formula  space group  theory  σ_abs/V for a small spherical nanoparticle in water at λ = 400–700 nm [μm²/μm³]  σ_abs/V for a small spherical nanoparticle in water at λ = 700–1350 nm [μm²/μm³]
Mg3Sc4S8  No. 12  DFT (r2SCAN)  2.5  20